Relaxed structures from a DFT study of these cases:
- the reaction Sn* + en(g) → Sn(en)* (en = ethylenediamine) at a top Sn atom (originally bonded to 6 F) on SnF4(001)
- the reaction Sn(en)* + 4 F* → Sn vacancy + SnF4(en)(g) (en = ethylenediamine) at a top Sn atom (originally bonded to 6 F) on SnF4(001)
- the reaction Sn* + 4 F* → Sn vacancy + SnF4(g) at a top Sn atom (originally bonded to 6 F) on SnF4(001)
- the reaction Sn* + 4 F* + en(g) → Sn vacancy + SnF4(en)(g) (en = ethylenediamine) at a top Sn atom (originally bonded to 6 F) on SnF4(001)
- the etch reaction SnF4(s) + en(g) → SnF4(en)(g) (en = ethylenediamine) of bulk SnF4 (I4/mmm)
- a top Sn atom (originally bonded to 6 F) carrying 1 en (en = ethylenediamine) on SnF4(001)

They can include metastable forms and reference structures, such as a clean host or a free molecule. Learned potentials proposed many of the starting structures, and made any amorphous part.

A slab (C2F120H8N2Sn30), relaxed in r2SCAN+rVV10 with the first 40 atoms held:
162
Lattice="12.8433 0 0 0.0001 12.8432 0 0 0 30" pbc="T T F"
F 6.421 -0.001 6
F 2.568 1.284 6
F 11.558 2.568 6
F 7.705 3.852 6
F 3.853 5.136 6
F 0 6.421 6
F 8.99 7.705 6
F 5.137 8.99 6
F 1.284 10.274 6
F 10.274 11.558 6
Sn 6.421 -0.001 7.871
F 4.495 0.642 7.851
F 10.916 0.641 7.852
Sn 2.568 1.284 7.872
F 0.641 1.926 7.852
F 7.064 1.926 7.851
Sn 11.558 2.568 7.872
F 3.21 3.21 7.852
F 9.632 3.211 7.852
Sn 7.705 3.852 7.872
F 5.779 4.495 7.852
F 12.201 4.494 7.852
Sn 3.852 5.137 7.872
F 1.926 5.779 7.852
F 8.348 5.779 7.852
Sn -0.001 6.421 7.871
F 4.495 7.063 7.851
F 10.916 7.063 7.852
Sn 8.99 7.705 7.872
F 0.642 8.347 7.852
F 7.063 8.348 7.852
Sn 5.137 8.989 7.872
F 3.21 9.632 7.852
F 9.633 9.632 7.852
Sn 1.284 10.274 7.872
F 5.779 10.916 7.852
F 12.201 10.916 7.852
Sn 10.274 11.558 7.872
F 1.927 12.2 7.852
F 8.348 12.2 7.852
F 0.014 0 9.803
F 2.571 1.282 9.761
F 8.961 1.284 9.808
F 5.139 2.544 9.834
F 11.56 2.568 9.761
F 7.705 3.847 9.762
F 1.279 3.854 9.827
F 3.847 5.125 9.761
F 10.283 5.138 9.816
F 0 6.425 9.761
F 6.418 6.417 9.798
F 2.557 7.697 9.815
F 8.995 7.71 9.76
F 5.134 8.992 9.762
F 11.574 8.989 9.825
F 1.287 10.28 9.76
F 7.713 10.283 9.8
F 3.856 11.573 9.816
F 10.274 11.562 9.762
F 6.418 12.841 9.761
Sn 0.001 0.004 11.692
F 10.912 0.647 11.655
Sn 8.99 1.282 11.697
F 0.663 1.926 11.716
Sn 5.132 2.562 11.724
F 3.195 3.179 11.728
F 9.645 3.21 11.699
Sn 1.281 3.856 11.717
F 5.769 4.494 11.68
F 12.203 4.514 11.722
Sn 10.274 5.142 11.706
F 1.915 5.782 11.71
F 8.357 5.805 11.676
Sn 6.419 6.414 11.689
F 4.486 7.027 11.684
F 10.929 7.065 11.715
Sn 2.57 7.701 11.706
F 7.063 8.336 11.678
F 0.654 8.379 11.743
Sn 11.564 8.994 11.716
F 3.18 9.631 11.683
F 9.64 9.635 11.686
Sn 7.709 10.266 11.689
F 5.793 10.924 11.7
F 12.231 10.913 11.712
Sn 3.856 11.55 11.704
F 1.931 12.215 11.726
F 8.325 12.204 11.743
F 4.484 0.638 11.764
F 7.053 1.895 11.753
F 7.731 3.938 13.547
F 12.753 0.065 13.571
F 9.044 1.293 13.584
F 5.121 2.636 13.606
F 1.293 3.877 13.605
F 10.264 5.16 13.597
F 6.429 6.398 13.58
F 2.57 7.695 13.594
F 5.097 8.868 13.579
F 11.537 9.008 13.605
F 7.731 10.204 13.572
F 3.885 11.438 13.579
F 10.319 11.548 13.646
F 11.628 2.639 13.688
F 3.825 5.12 13.697
F 0.012 6.507 13.73
F 8.996 7.687 13.682
F 2.549 1.073 13.892
F 1.287 10.545 13.871
F 6.24 12.841 13.934
F 7.129 1.933 15.378
Sn 7.71 3.848 15.432
F 5.872 10.78 15.44
F 9.648 3.254 15.526
Sn 5.069 8.92 15.466
Sn 10.287 11.599 15.53
F 8.296 12.113 15.482
F 10.933 0.7 15.564
Sn 11.623 2.671 15.573
F 5.79 4.477 15.577
Sn 3.807 5.025 15.581
Sn 0.043 6.605 15.614
F 10.911 7.159 15.65
Sn 8.967 7.73 15.565
F 7.005 8.255 15.562
F 3.13 9.405 15.621
F 3.132 3.13 15.657
F 12.162 4.642 15.662
F 1.932 5.818 15.66
F 8.355 5.759 15.658
F 4.516 6.977 15.66
F 0.667 8.53 15.664
F 9.548 9.686 15.652
Sn 2.493 1.088 15.779
F 0.735 2.244 15.762
Sn 1.368 10.581 15.755
F 12.067 10.73 15.812
Sn 6.367 12.825 15.831
F 4.642 1.08 15.899
F 3.079 11.896 15.936
F 0.866 12.606 15.929
F 7.669 3.62 17.333
H 8.512 0.473 17.449
F 11.413 2.593 17.443
F 8.908 7.747 17.445
F 5.181 9.116 17.367
F 10.01 11.83 17.405
H 4.322 12.011 17.372
F 3.893 5.028 17.46
F 0.023 6.563 17.491
N 7.537 0.722 17.623
H 7.483 1.746 17.646
F 1.413 10.377 17.622
N 5.311 11.983 17.627
F 2.627 1.196 17.664
H 5.535 10.991 17.754
H 5.064 0.884 18.743
C 5.591 12.775 18.833
C 7.095 0.131 18.9
H 7.605 12.018 19.024
H 7.368 0.78 19.733
H 5.229 12.261 19.723

A slab (C2F120H8N2Sn30), relaxed in r2SCAN+rVV10 with the first 40 atoms held:
162
Lattice="12.8433 0 0 0.0001 12.8432 0 0 0 30" pbc="T T F"
F 6.421 -0.001 6
F 2.568 1.284 6
F 11.558 2.568 6
F 7.705 3.852 6
F 3.853 5.136 6
F 0 6.421 6
F 8.99 7.705 6
F 5.137 8.99 6
F 1.284 10.274 6
F 10.274 11.558 6
Sn 6.421 -0.001 7.871
F 4.495 0.642 7.851
F 10.916 0.641 7.852
Sn 2.568 1.284 7.872
F 0.641 1.926 7.852
F 7.064 1.926 7.851
Sn 11.558 2.568 7.872
F 3.21 3.21 7.852
F 9.632 3.211 7.852
Sn 7.705 3.852 7.872
F 5.779 4.495 7.852
F 12.201 4.494 7.852
Sn 3.852 5.137 7.872
F 1.926 5.779 7.852
F 8.348 5.779 7.852
Sn -0.001 6.421 7.871
F 4.495 7.063 7.851
F 10.916 7.063 7.852
Sn 8.99 7.705 7.872
F 0.642 8.347 7.852
F 7.063 8.348 7.852
Sn 5.137 8.989 7.872
F 3.21 9.632 7.852
F 9.633 9.632 7.852
Sn 1.284 10.274 7.872
F 5.779 10.916 7.852
F 12.201 10.916 7.852
Sn 10.274 11.558 7.872
F 1.927 12.2 7.852
F 8.348 12.2 7.852
F 6.423 -0.001 9.761
F 12.819 0.011 9.784
F 2.579 1.286 9.761
F 8.971 1.266 9.803
F 5.146 2.561 9.82
F 11.552 2.571 9.761
F 7.705 3.845 9.762
F 1.28 3.855 9.817
F 3.854 5.14 9.761
F 10.277 5.151 9.816
F 0.001 6.421 9.761
F 6.419 6.433 9.838
F 2.571 7.696 9.813
F 8.983 7.707 9.761
F 5.137 8.995 9.761
F 11.558 8.978 9.816
F 1.295 10.27 9.76
F 3.887 11.557 9.781
F 10.264 11.556 9.763
F 7.687 10.291 9.861
F 1.917 12.216 11.613
F 4.528 0.635 11.726
F 10.917 0.636 11.684
Sn 8.99 1.286 11.691
F 0.645 1.927 11.69
F 7.052 1.89 11.748
Sn 5.135 2.572 11.71
F 3.213 3.228 11.701
F 9.631 3.214 11.671
Sn 1.282 3.853 11.708
F 5.772 4.499 11.693
F 12.203 4.507 11.71
Sn 10.272 5.138 11.706
F 1.932 5.774 11.711
F 8.349 5.786 11.71
Sn 6.419 6.422 11.728
F 4.501 7.089 11.74
F 10.911 7.062 11.729
Sn 2.565 7.704 11.703
F 0.635 8.34 11.706
F 7.039 8.353 11.744
Sn 11.555 8.991 11.707
F 3.228 9.621 11.695
F 9.623 9.601 11.688
F 12.233 10.903 11.67
Sn 3.846 11.561 11.668
Sn 12.842 12.841 11.675
Sn 7.701 10.274 11.751
F 5.777 10.931 11.771
F 8.318 12.213 11.776
F 10.4 11.473 13.541
F 3.664 11.586 13.532
F 0.037 0.003 13.565
F 9.058 1.342 13.573
F 2.598 1.362 13.642
F 5.13 2.621 13.595
F 11.624 2.568 13.633
F 1.288 3.865 13.599
F 7.693 3.866 13.626
F 10.275 5.099 13.597
F 6.411 6.39 13.617
F 2.549 7.7 13.589
F 11.54 8.968 13.598
F 7.809 10.212 13.634
F 3.872 5.199 13.734
F 12.842 6.426 13.709
F 8.923 7.613 13.733
F 1.228 10.256 13.68
F 5.253 9.157 13.86
F 6.262 12.523 14.088
F 8.473 12.325 15.342
Sn 10.264 11.496 15.426
F 11.008 0.577 15.516
Sn 2.646 1.349 15.526
F 7.025 1.81 15.504
Sn 11.583 2.53 15.517
F 9.634 3.143 15.547
Sn 7.665 3.705 15.506
F 1.973 12.245 15.535
F 0.693 1.932 15.644
F 12.225 4.465 15.615
Sn 3.891 5.272 15.618
Sn 12.82 6.435 15.594
F 10.858 6.982 15.612
Sn 8.914 7.621 15.618
F 3.07 9.292 15.644
F 9.647 9.559 15.598
Sn 1.327 10.286 15.563
F 4.611 0.98 15.695
F 3.142 3.324 15.664
F 5.788 4.476 15.666
F 8.342 5.634 15.725
F 1.941 5.884 15.655
F 4.56 7.176 15.716
F 6.964 8.116 15.744
F 0.497 8.404 15.683
Sn 5.19 9.231 15.748
F 12.198 10.917 15.66
F 4.643 11.2 15.741
Sn 6.34 12.563 15.989
F 6.86 10.585 16.28
F 10.079 11.634 17.328
F 2.668 1.175 17.427
F 11.491 2.481 17.397
F 7.7 3.47 17.403
F 1.362 10.433 17.441
F 3.894 5.181 17.496
F 12.797 6.387 17.471
F 9.004 7.676 17.495
H 8.609 12.825 17.479
H 7.777 1.413 17.592
F 5.015 9.189 17.64
N 7.691 0.396 17.66
H 4.184 12.705 17.73
N 5.128 12.364 17.917
H 5.063 11.358 18.088
C 7.221 0.002 18.998
H 5.486 1.289 18.958
C 5.722 0.227 19.057
H 7.461 11.79 19.14
H 7.734 0.583 19.765
H 5.314 12.712 20.002

A slab (C2F120H8N2Sn30), relaxed in r2SCAN+rVV10 with the first 40 atoms held:
162
Lattice="12.8433 0 0 0.0001 12.8432 0 0 0 30" pbc="T T F"
F 6.421 -0.001 6
F 2.568 1.284 6
F 11.558 2.568 6
F 7.705 3.852 6
F 3.853 5.136 6
F 0 6.421 6
F 8.99 7.705 6
F 5.137 8.99 6
F 1.284 10.274 6
F 10.274 11.558 6
Sn 6.421 -0.001 7.871
F 4.495 0.642 7.851
F 10.916 0.641 7.852
Sn 2.568 1.284 7.872
F 0.641 1.926 7.852
F 7.064 1.926 7.851
Sn 11.558 2.568 7.872
F 3.21 3.21 7.852
F 9.632 3.211 7.852
Sn 7.705 3.852 7.872
F 5.779 4.495 7.852
F 12.201 4.494 7.852
Sn 3.852 5.137 7.872
F 1.926 5.779 7.852
F 8.348 5.779 7.852
Sn -0.001 6.421 7.871
F 4.495 7.063 7.851
F 10.916 7.063 7.852
Sn 8.99 7.705 7.872
F 0.642 8.347 7.852
F 7.063 8.348 7.852
Sn 5.137 8.989 7.872
F 3.21 9.632 7.852
F 9.633 9.632 7.852
Sn 1.284 10.274 7.872
F 5.779 10.916 7.852
F 12.201 10.916 7.852
Sn 10.274 11.558 7.872
F 1.927 12.2 7.852
F 8.348 12.2 7.852
F 6.42 0.003 9.761
F 12.839 0.001 9.799
F 2.571 1.288 9.762
F 8.966 1.281 9.829
F 5.151 2.566 9.81
F 11.547 2.574 9.761
F 7.704 3.848 9.761
F 1.276 3.866 9.811
F 3.857 5.133 9.76
F 10.276 5.144 9.828
F 0.004 6.421 9.762
F 6.421 6.407 9.807
F 2.567 7.69 9.828
F 8.99 7.705 9.761
F 5.14 8.99 9.762
F 11.56 8.981 9.816
F 1.288 10.268 9.76
F 7.705 10.303 9.809
F 3.862 11.55 9.803
F 10.269 11.558 9.762
Sn 12.837 0.001 11.691
F 4.503 0.627 11.694
F 10.917 0.653 11.676
Sn 8.985 1.288 11.718
F 0.61 1.934 11.684
Sn 5.129 2.564 11.699
F 3.208 3.239 11.682
F 9.602 3.225 11.723
Sn 1.278 3.851 11.701
F 5.792 4.489 11.725
F 12.203 4.504 11.708
Sn 10.277 5.14 11.719
F 1.958 5.767 11.746
F 8.347 5.758 11.715
Sn 6.425 6.42 11.696
F 4.492 7.037 11.713
F 10.935 7.062 11.725
Sn 2.573 7.7 11.718
F 0.644 8.338 11.718
F 7.069 8.351 11.657
Sn 11.564 8.99 11.707
F 3.213 9.625 11.689
F 9.632 9.618 11.7
Sn 7.704 10.273 11.698
F 5.783 10.938 11.746
F 12.228 10.907 11.679
Sn 3.845 11.555 11.692
F 1.915 12.199 11.678
F 7.061 1.938 11.762
F 8.316 12.211 11.752
F 10.364 11.54 13.545
F 2.458 1.3 13.585
F 9.063 1.3 13.6
F 5.014 2.532 13.573
F 1.269 3.844 13.589
F 10.298 5.124 13.607
F 6.486 6.514 13.576
F 2.584 7.733 13.607
F 11.581 9.001 13.597
F 7.719 10.218 13.584
F 3.782 11.536 13.576
F 12.821 12.839 13.583
F 11.539 2.59 13.706
F 0.084 6.408 13.728
F 9.051 7.62 13.695
F 5.128 8.946 13.652
F 1.265 10.291 13.696
F 6.395 0.182 13.938
F 7.511 3.902 13.875
F 4.131 5.154 13.862
Sn 10.262 11.554 15.429
F 8.351 12.155 15.37
F 4.353 0.509 15.486
Sn 2.501 1.358 15.471
Sn 5.18 8.989 15.536
F 9.67 9.613 15.505
F 5.717 10.968 15.479
F 10.894 0.628 15.599
Sn 11.444 2.615 15.589
F 2.982 3.301 15.575
Sn 0.186 6.38 15.612
Sn 9.09 7.637 15.58
F 7.117 8.326 15.586
F 0.733 8.359 15.646
Sn 1.305 10.304 15.579
F 1.827 12.274 15.613
F 0.557 1.904 15.668
F 9.552 3.299 15.67
F 12.245 4.489 15.662
Sn 4.165 5.052 15.746
F 2.111 5.762 15.658
F 11.062 7.098 15.659
F 3.264 9.729 15.656
F 12.175 10.916 15.67
Sn 6.404 0.08 15.837
F 7.516 1.792 15.823
Sn 7.498 3.927 15.764
F 8.662 5.681 15.794
F 4.318 7.205 15.819
F 5.47 3.346 15.903
F 6.19 5.558 15.945
F 9.994 11.555 17.325
F 2.746 1.335 17.369
F 9.032 7.856 17.45
F 5.378 9.278 17.418
H 4.69 1.532 17.48
F 11.456 2.531 17.468
F 0.143 6.404 17.489
F 1.316 10.345 17.459
H 8.072 11.477 17.472
F 3.948 4.996 17.612
H 6.54 10.864 17.638
N 7.092 11.729 17.627
N 5.64 1.207 17.664
F 7.571 3.717 17.653
H 6.233 2.032 17.781
H 4.798 12.535 18.826
C 5.651 0.373 18.876
C 6.958 12.45 18.904
H 7.806 0.289 18.997
H 6.981 11.75 19.74
H 5.544 0.992 19.768

A slab (C2F120H8N2Sn30), relaxed in r2SCAN+rVV10 with the first 40 atoms held:
162
Lattice="12.8433 0 0 0.0001 12.8432 0 0 0 30" pbc="T T F"
F 6.421 -0.001 6
F 2.568 1.284 6
F 11.558 2.568 6
F 7.705 3.852 6
F 3.853 5.136 6
F 0 6.421 6
F 8.99 7.705 6
F 5.137 8.99 6
F 1.284 10.274 6
F 10.274 11.558 6
Sn 6.421 -0.001 7.871
F 4.495 0.642 7.851
F 10.916 0.641 7.852
Sn 2.568 1.284 7.872
F 0.641 1.926 7.852
F 7.064 1.926 7.851
Sn 11.558 2.568 7.872
F 3.21 3.21 7.852
F 9.632 3.211 7.852
Sn 7.705 3.852 7.872
F 5.779 4.495 7.852
F 12.201 4.494 7.852
Sn 3.852 5.137 7.872
F 1.926 5.779 7.852
F 8.348 5.779 7.852
Sn -0.001 6.421 7.871
F 4.495 7.063 7.851
F 10.916 7.063 7.852
Sn 8.99 7.705 7.872
F 0.642 8.347 7.852
F 7.063 8.348 7.852
Sn 5.137 8.989 7.872
F 3.21 9.632 7.852
F 9.633 9.632 7.852
Sn 1.284 10.274 7.872
F 5.779 10.916 7.852
F 12.201 10.916 7.852
Sn 10.274 11.558 7.872
F 1.927 12.2 7.852
F 8.348 12.2 7.852
F 0.009 0 9.804
F 6.42 0.004 9.762
F 2.571 1.289 9.762
F 8.976 1.282 9.81
F 5.147 2.566 9.797
F 11.547 2.57 9.761
F 7.704 3.847 9.761
F 1.276 3.865 9.823
F 3.852 5.135 9.76
F 10.273 5.136 9.834
F 0.003 6.419 9.761
F 6.422 6.41 9.804
F 2.566 7.703 9.831
F 8.994 7.702 9.76
F 5.136 8.99 9.762
F 11.571 8.977 9.819
F 1.289 10.273 9.761
F 7.705 10.298 9.8
F 3.862 11.555 9.822
F 10.272 11.559 9.762
F 7.073 8.347 11.644
Sn 0.001 0 11.695
F 4.495 0.642 11.699
F 10.919 0.641 11.679
Sn 8.988 1.279 11.699
F 0.615 1.935 11.694
F 7.065 1.931 11.743
Sn 5.135 2.574 11.684
F 3.211 3.242 11.691
F 9.596 3.218 11.731
Sn 1.281 3.855 11.714
F 5.771 4.506 11.698
F 12.203 4.507 11.712
Sn 10.274 5.136 11.725
F 8.348 5.771 11.718
Sn 6.424 6.424 11.695
F 4.486 7.035 11.709
F 10.927 7.06 11.733
Sn 2.575 7.708 11.721
F 0.643 8.332 11.719
Sn 11.566 8.987 11.71
F 3.213 9.638 11.71
F 9.639 9.609 11.681
Sn 7.712 10.267 11.689
F 5.787 10.92 11.739
F 12.221 10.91 11.684
Sn 3.861 11.563 11.712
F 1.929 12.21 11.708
F 8.324 12.2 11.727
F 1.954 5.774 11.75
F 9.036 1.252 13.581
F 2.463 1.378 13.616
F 5.08 2.566 13.559
F 1.266 3.861 13.602
F 10.295 5.117 13.613
F 6.447 6.537 13.575
F 2.578 7.738 13.61
F 5.134 8.933 13.637
F 11.571 8.998 13.602
F 7.761 10.176 13.571
F 10.326 11.498 13.579
F 3.818 11.566 13.601
F 12.82 12.834 13.587
F 11.539 2.59 13.671
F 0.062 6.419 13.739
F 9.032 7.611 13.741
F 1.248 10.27 13.658
F 7.474 4.034 13.801
F 4.085 5.117 13.921
F 6.329 12.814 13.854
F 7.196 1.867 15.443
F 8.294 12.055 15.45
F 10.831 0.621 15.538
F 4.451 0.878 15.479
Sn 2.468 1.409 15.503
Sn 5.184 8.945 15.523
Sn 1.315 10.311 15.54
F 5.955 10.822 15.477
Sn 10.243 11.516 15.462
F 1.926 12.26 15.502
Sn 11.379 2.611 15.55
F 9.455 3.198 15.568
Sn 0.146 6.384 15.624
Sn 9.063 7.596 15.625
F 7.091 8.247 15.648
F 9.679 9.577 15.604
F 3.29 9.777 15.587
F 0.498 1.881 15.684
Sn 7.392 3.936 15.686
F 12.196 4.482 15.663
F 2.066 5.792 15.671
F 11.04 7.091 15.671
F 0.724 8.372 15.669
F 12.186 10.925 15.671
Sn 6.359 0.021 15.757
F 2.847 3.348 15.75
Sn 4.098 5.077 15.81
F 8.648 5.629 15.807
F 4.26 7.204 15.797
F 5.352 3.419 15.965
F 6.165 5.588 15.97
H 4.101 12.448 17.301
F 2.659 1.114 17.38
F 11.326 2.518 17.431
F 5.217 9.259 17.413
F 1.394 10.413 17.418
F 10.048 11.676 17.354
H 8.49 0.187 17.485
F 7.612 3.521 17.538
F 0.099 6.398 17.501
F 9.025 7.763 17.498
N 5.069 12.209 17.518
N 7.54 0.535 17.632
H 5.132 11.19 17.614
H 7.589 1.559 17.679
F 3.888 5.144 17.675
H 5.117 1.075 18.716
C 5.464 0.04 18.766
C 6.977 12.815 18.869
H 7.312 11.78 18.958
H 4.995 12.402 19.625
H 7.331 0.528 19.738

A molecule (C2F4H8N2Sn), relaxed in r2SCAN+rVV10:
17
C2F4H8N2Sn
Sn 0.447 0.635 1.49
F 2.173 0.529 0.571
F -1.488 0.444 1.711
F 0.557 2.49 1.971
F 0.957 -0.345 3.06
N -0.212 1.28 -0.591
C -0.094 0.133 -1.509
C -0.604 -1.125 -0.82
N 0.159 -1.353 0.42
H 0.376 2.056 -0.873
H -1.17 1.605 -0.502
H -0.647 0.294 -2.437
H 0.965 0.024 -1.748
H -0.533 -1.973 -1.504
H -1.649 -0.996 -0.533
H -0.324 -1.977 1.055
H 1.088 -1.719 0.239
